Computed values

When HgCdS2 (space group P63mc) is calculated with PBEsol, the second-order elastic constant C44 is 13.71 GPa, the Poisson's ratio from the Hill-averaged bulk and shear moduli is 0.375, the polycrystalline longitudinal elastic wave velocity v_l is 3.650 km/s, the aggregate shear-wave velocity V_S is 1.630 km/s and the θ_D^el is 186.9 K.
When trigonal Co8RhRu (space group P3m1) (+1% [11-20] uniaxial strain) is calculated with PBE, the D(E) averaged from about 0.2 eV below to about 0.2 eV above E_F is 1.037 states/eV per atom, the spin polarisation in the vicinity of the Fermi level is -37.60 %, the largest local magnetic moment (spin contribution) is 1.742 μ_B, the E_strain is 0.969 meV/atom and the uniaxial stress (+ tensile, − compressive) is 2.778 GPa.
We ran r²SCAN+rVV10 on Zn2SeTe (space group P3m1) and found that its second-order elastic constant C13 is 32.79 GPa, its second-order elastic constant C33 is 116.4 GPa, its second-order elastic constant C44 is 21.62 GPa, its Poisson's ratio from the Hill-averaged bulk and shear moduli is 0.304, its polycrystalline longitudinal elastic wave velocity v_l is 4.105 km/s and its aggregate shear-wave velocity V_S is 2.180 km/s.
When monoclinic Ga5InP3As3 (space group Pm) (+3% [001] uniaxial strain) is calculated with MS2, the computed bandgap is 0.9 eV.
When monoclinic Cd6Se5Te (space group Cm) (biaxially strained by +1.6% in the (100) plane, cell otherwise fixed) is calculated with LDA (remark: doubtful: the gap is so narrow that the bands may be inverted), the reciprocal of the direction-averaged inverse hole effective mass is 0.103 m_e.
We ran LDA on a two-dimensional structure of Al2TeSe and found that its E_vac − E_VBM is 5.7 eV.
When rocksalt CsF (space group Fm-3m) ((001) plane strained biaxially by +1.5%) is calculated with PET-MAD-S 1.6 (machine-learned potential), the E_strain is 2.022 meV/atom and the ⟨σ_∥⟩ (tension positive) is 0.753 GPa.
When rhombohedral TiBaO3 is calculated with WC, the effective mass of electrons is 0.97 m_e. In the lab, TiBaO3 (P4mm) shows an electron mass of 6.5 m_e.
We ran MACE-MPA-0 (machine-learned potential) on orthorhombic CuCoSi2 (space group Pmn21) ((100) plane strained biaxially by -1.5%) and found that its E_strain is 1.882 meV/atom and its ⟨σ_∥⟩ (tension positive) is -1.699 GPa.
When tetragonal SnTiSi2O8 (space group P-4m2) is calculated with rigid-ion Morse (force field), the second-order elastic constant C44 is 36.10 GPa.
When trigonal AlGaP2 (space group P3m1) is calculated with r²SCAN (remark: doubtful: it includes the strain energy of another functional's geometry), the formation energy is -0.6 eV atom⁻¹.
We ran PBE on W (space group Im-3m) (-1.5% biaxial strain in the (110) plane) and found that its D(E) averaged from about 0.2 eV below to about 0.2 eV above E_F is 0.449 states/eV per atom and its average Fermi velocity is 8.413 10⁵ m/s.